DFT results

crystal, space group, theory, conduction-band effective mass [m0]
ordered In0.5Ga0.5BO3, R-3, r2SCAN+rVV10, 0.50
InSnF3, R-3, r2SCAN, 0.95
seligmannite (CuPbAsS3), -, r2SCAN+rVV10, 0.50
AlTlF6, R-3, r2SCAN+rVV10, 0.71
TiGe3O8, P-4m2, r2SCAN+rVV10, 0.58
aluminum antimonate (AlSbO4), R32, r2SCAN+rVV10, 0.72
CdNa2Br2F2, I4/mmm, r2SCAN, 0.41